## unsupported 4-cation-layer slab model of the rutile (P42/mnm) TiO₂ (110) surface, 2×1 periodicity, peroxide formed by adding 2 O to each face per 38 Å² cell
one-shot HSE06 on r2SCAN+rVV10 orbitals and geometries results
remark: not checked against measurements; these methods wrongly put other TiO2 phases below rutile
total energy minus the energies of bulk rutile (P42/mnm) and isolated O₂ at 0 K: 448.3 meV per cation

## amorphous ZrO2 between TiN(001) electrodes with 5.2 more O per nm², mean line of the regular Zr atoms 3 to 5.5 Å from the metal in the amorphous ZrO2 in a stack
PBEsol on r2SCAN geometries results
remark: one small model of the interface
std. dev. over atoms of the initial-state Zr 3d BE shift: 0.27 eV

## the aqueous equilibrium [Ni(H2O)6]²⁺ + C2H3O3⁻ ⇌ [Ni(C2H3O3)(H2O)4]⁺ + 2 H2O, ligand, in any protonation state: glycolate
ωB97M-V/SMD//B3LYP-D4 with no outer waters results
remark: this method missed its lab check; the method's mean absolute error on like measurements is 8.1 log units
log10 of the complex formation constant at 25 °C: 7.2
standard Gibbs free energy of reaction at 25 °C: -41.1 kJ/mol

## periclase (magnesia), (Hᵢ + B(Mg)) complex, charge 0, C3v symmetry, local vibrational mode: the 4th highest of 4, 2-fold degenerate
DFT (r2SCAN) results
remark: its lab check passed, but had no case like this
ω_harm: 761 cm⁻¹
harmonic LVM frequency for ¹⁰B instead of ¹¹B at the defect B site: 781 cm⁻¹

## Si–Si bond cleavage in the silicon cluster model Si(SiH₃)(OH)₂-SiH₃ by OH⁻ in the presence of N(CH₃)₄⁺ in aqueous solution, explicit solvation by 3 extra waters, 1 molar etchant in preassociated form, associative channel
r2SCAN-D4/SMD//B3LYP-D4 results
remark: this method missed its lab check; in ωB97M-V/SMD it lies below a neighboring minimum, so is no barrier from that side
ΔG‡ of TS2 (Si–Si scission, 25 °C) measured from the separated reactants: 4.4 kJ/mol

## gas-phase protolysis Ir(C2H4)2Cp + HCOOH → Ir(C2H4)2(HCOO) + CpH
transition-state theory with Eckart tunneling on ωB97M-V//ωB97X-D3(BJ) results
remark: this method missed its lab check on rates
log10(k∞/cm³ molecule⁻¹ s⁻¹) at 100 °C: -32.3
log10(k∞/cm³ molecule⁻¹ s⁻¹) at 200 °C: -28.8
log10(k∞/cm³ molecule⁻¹ s⁻¹) at 300 °C: -26.4
log10(k∞/cm³ molecule⁻¹ s⁻¹) at 400 °C: -24.7

## hydroxylated wurtzite ZnO(0001), with 5.6 bridging OH per nm², surface Zn atom (bonded to 4 O; 1.2 Å below the adsorbate-free surface's top heavy atom; one of 3 alike) beside the adsorbed product of the step O-H* + InMe3 → O-InMe2* + CH4, coverage 0.92 per nm²
HSE06 ΔSCF on r2SCAN+rVV10 geometries results
remark: its lab check passed, but had no case like this; the slab has an unscreened polarization field; the slab's own field lowers the top's lines by roughly 0.2 eV against the substrate's; its calibration, in a metal, may not carry over; the product may have lower forms
Zn 2p3/2 core ionization energy (relative to the vacuum level of the surface with no adsorbate, calibrated using one experimental peak): 1024.75 eV

## α-cristobalite SiO₂(101) with 4.9 Q³ silanols/nm², Si atom (in C3H8ClOSi; bonded to O, C and Cl, and to O of the surface) of the adsorbed product of the step O-Si(nPr)Cl2* + H2O → O-Si(nPr)Cl(OH)* + HCl (earlier: Si(nPr)Cl3 binds at O-H and loses Cl as HCl), surface coverage 0.61 nm⁻²
HSE06 ΔSCF on r2SCAN+rVV10 geometries results
remark: not checked against measurements; the product may have lower forms
core-level Si 2p3/2 binding-energy shift (relative to Si bonded to C and 3 Cl in gaseous Si(nPr)Cl3): -0.93 eV

## amorphous In-Ga-Zn oxide (In:Ga:Zn = 4:2:3), O atom (neighbours Ga at 1.83 Å (which has 3 O), Zn at 2.17 Å (4 O), In at 2.21 Å (5 O), In at 2.22 Å (6 O); 3.08 Å from the defect) at an O vacancy (charge +1; the missing O was bonded to 1 In, 1 Ga and 2 Zn; nearest metals Ga at 1.7 Å, Zn at 2.1 Å, Zn at 2.2 Å, In at 2.4 Å and Zn at 3.5 Å)
LAK on r2SCAN geometries results
remark: not checked against measurements; a learned potential made the glass; this form is never the stable one in HSE06
isotropic hyperfine interaction constant of the ¹⁷O nucleus: -32.2 MHz
¹⁷O hyperfine tensor eigenvalue closest to zero: -21.0 MHz
intermediate-magnitude principal value of the ¹⁷O hyperfine tensor: -21.2 MHz
¹⁷O hyperfine tensor eigenvalue of greatest magnitude: -54.4 MHz

## W in place of one Ru atom 4.2 Å below the Ru(0001) surface
BEEF-vdW on rescaled rev-vdW-DF2 geometries results
remark: the same calculation in rev-vdW-DF2 missed its lab check on pure metals
reaction energy ΔE for host + W(s) → W-substituted host + Ru(s): -0.20 eV

## Pt on S's site in free-standing monolayer 2H-MoS2
rev-vdW-DF2 results
remark: not checked against measurements
formation energy when neutral (from fcc Pt and α-S): 3.06 eV

## electron-induced heterolytic dissociation AlBr₃(C₂H₄) → AlBr₃⁻ + C₂H₄⁺ in the gas phase
r2SCAN-D4//ωB97X-D3(BJ) results
remark: not checked against measurements
thermodynamic threshold energy at 0 K: 9.04 eV

## an isolated pair of neutral Hf and Ir atoms, lowest electronic state found, head-on collision, by centre-of-mass energy
scalar-relativistic Hartree-Fock results
remark: not checked against measurements
internuclear separation at closest approach for E = 300 eV: 0.983 Å
internuclear separation at closest approach for E = 1000 eV: 0.759 Å
internuclear separation at closest approach for E = 3000 eV: 0.578 Å

## molybdenum (Im3̄m, No. 229), substitutional Rh on the Mo site at the 1/2⟨111⟩ screw dislocation, b = 1/2⟨111⟩, line direction ⟨111⟩, defect spacing of 8.1 Å along the line
RPBE on PBEsol geometries results
remark: the same calculation in r2SCAN missed its lab check in other metals
binding energy to the dislocation (positive = attractive): 0.83 eV

## gaseous CH3CHNH, partial pressure 10 Pa in 100 Pa of N₂
unimolecular rate theory on r2SCAN-D4//PBE0-D3(BJ) results
remark: the same calculation in ωB97M-V missed its lab check on main-group rates; faster routes may be missing
decadic logarithm of the maximum total rate coefficient for single-step unimolecular decomposition in s⁻¹ at 100 °C: -33.0
decadic logarithm of the maximum total rate coefficient for single-step unimolecular decomposition in s⁻¹ at 200 °C: -22.5
decadic logarithm of the maximum total rate coefficient for single-step unimolecular decomposition in s⁻¹ at 300 °C: -15.6
decadic logarithm of the maximum total rate coefficient for single-step unimolecular decomposition in s⁻¹ at 400 °C: -10.9
T at which k_uni,max = 0.01 s⁻¹ (upper bound, all one-step unimolecular decomposition channels): 750 °C

## wurtzite gallium(III) nitride, point defect Al(Ga), under the most favourable growth conditions for the dopant, Δμ_Al = -1.96 eV and Δμ_Ga = 0 eV relative to the elemental phases
r2SCAN with HSE06 band edges results
remark: not checked against measurements
formation energy (charge 0, Fermi level at VBM): 0.04 eV
formation energy for EF in the middle of the band gap: 0.04 eV

## gaseous Mo(CO)4(SMe2)⁻, anion of: tetracarbonyl(dimethyl sulfide)molybdenum
ωB97M-V//ωB97X-D3(BJ) results
2S+1 (ground state): 2

## Al3V (I4/mmm), V on Al's site, site of multiplicity 4 and symmetry -4m2, D022 structure
DFT (r2SCAN) results
Ω_rel (supercell size: 108 sites): 1.4 Å³
m_V (antisite): 1.34 Bohr magnetons

## splitting of a free GeHBr₃ molecule into neutral GeBr₃ and H fragments
B2GP-PLYP-D3(BJ)//ωB97X-D3(BJ) results
remark: not checked against measurements
BDE at 0 K: 3.08 eV

## 4H-silicon carbide (P6₃mc, No. 186), (Oᵢ + Fᵢ) complex, lowest-energy structure taken separately for each charge
hybrid DFT (HSE06) results
remark: not checked against measurements
lowest diagonal component of the elastic dipole tensor in its principal axes, for charge state +1 and a Fermi level at the valence band edge (positive if it swells the crystal): 15.7 eV
second-largest principal value of the elastic dipole tensor Pij at q = +1 with the Fermi level at the valence band edge (positive sign for expansion): 19.8 eV
largest principal value of the elastic dipole tensor in charge state +1 with the Fermi level at the VBM (positive for lattice expansion): 35.9 eV

## bare (0001)-oriented α-Al₂O₃ substrate, ordered monolayer of the carboxylic acid C11H5F17O2 (R-COOH → RCOO* + H*, R = 1H,1H,2H,2H-perfluorodecyl, H* on a surface anion)
optB88-vdW on rev-vdW-DF2 geometries results
remark: this kind of calculation missed its lab check; at one density or more, includes a rearrangement of the surface; at one density or more, a surface atom has sunk, which raises the work function, and another form may be as low
energetically most favorable coverage on a per-molecule basis (out of 2.04, 2.56 and 3.41): 2.04 molecules/nm²

## elementary reaction SiCl* → Cl* + Si* on the Si-terminated (011) surface of IrSi in the b < a < c axis setting
optB88-vdW//rev-vdW-DF2 results
remark: the same calculation in rev-vdW-DF2 missed its lab check; the saddle is mainly another motion than the bond's breaking
Ea from the adsorbed reactant: 0.36 eV

## an O vacancy near the interface of amorphous HfO2 on amorphous InGaZnO4, 0.0 Å into the amorphous HfO2 from interface 1, total charge +2, reaction: H in the O vacancy + H on a nearby anion → the vacancy + H2
r2SCAN + harmonic transition-state theory results
remark: one path at one site in one model; may include a change elsewhere in the stack; only H's modes are counted; no tunnelling; not checked against measurements
KIE (kH/kD) of the forward reaction at 125 °C: 2.5
KIE (kH/kD) of the forward reaction at 400 °C: 1.9

## gas-phase dissociation Hf(OEt)4⁻ → Hf(OEt)3⁻ + OEt
ωB97M-V//ωB97X-D3(BJ) results
remark: not checked against measurements; a structure keeps a stray imaginary mode; the ion is at best metastable
energy of dissociation at 0 K: 4.01 eV

## wz-GaN:Be,Si with 12.5% Be and 12.5% Si as percentages of all cation sites, cell and ions relaxed to zero stress, single Ga₃₆Be₆Si₆N₄₈ SQS cell
DFT-PBEsol results
remark: not checked against measurements
static relative permittivity εr normal to c at constant strain: 10.29
static dielectric constant parallel to c at constant strain, ε∥^S: 11.66

## silicon (Fd3̄m, No. 227), As substituting for Si at the (111) coherent twin boundary, charge state +1
HSE06 on r2SCAN geometries results
remark: not checked against measurements
segregation energy at the site closest to the fault plane (negative = bound): -0.013 eV

## Cu self-diffusion in bulk fcc Cu
DFT-PBEsol results
remark: the same calculation in r2SCAN missed its lab check
migration barrier of the Cu vacancy: 0.81 eV
migration barrier of the Cu self-interstitial: 0.14 eV

## iPrOH adsorbed on amorphous Si3N4 with 4.3 NH2 and 4.3 NH per nm², coverage 0.86 × 10¹⁴ cm⁻², molecular state
HSE06-D3//r2SCAN+rVV10 results
remark: not checked against measurements; one small patch, and a learned potential made the glass; the surface is metastable, as it has a lower form
ΔE_ads (negative means binding): -0.87 eV

## Cu substituting for W at the (211) twin boundary in C11b WSi₂, areal solute density 1/0.85 nm⁻²
DFT (r2SCAN) results
remark: not checked against measurements
Rice-Wang ΔW_sep per solute, most favorable free-surface site on either side of the fracture (< 0 embrittling): -1.86 eV
change in work of separation per area, solute in the most favourable surface site on either side of the fracture: -0.35 J/m2
ΔE_seg,surf vs substitutional site in bulk WSi₂, most stable site on either fracture surface, negative if bound: -2.88 eV

## gaseous Te2, name: ditellurium
PBE0-D3(BJ)//ωB97X-D3(BJ) results
remark: not checked against measurements
vertical IP: 8.18 eV
adiabatic ionisation potential (AIP): 8.20 eV
electron affinity at the fixed neutral geometry: 1.95 eV
VDE (anion): 2.11 eV

## In3AlAs4 (P-43m), Cl on As's site, an ordered alloy
DD-RSH-CAM results
dNN(Cl–Al) at q = +2: 2.39 Å
Δr(Cl) from the lattice site, q = +2: 0.19 Å
dNN(Cl–Al) at q = 0: 2.23 Å
Δr(Cl) from the lattice site, q = 0: 1.06 Å

## Al_4 on clean ZrN(100), minimum-energy piled-up or vertical arrangement
r2SCAN+rVV10 results
smallest Al-Al separation within the cluster: 2.63 Å
shortest adsorbate–N(surface) distance: 2.00 Å
Bader charge transfer from the cluster to the support (positive when the cluster loses electrons): 0.25 e
Hirshfeld-partitioned net spin moment on the supported cluster: 0.0 Bohr magnetons
cluster–support adhesion energy, E_adh (gas-phase cluster fixed in the adsorbed geometry as reference, positive for binding): 8.15 eV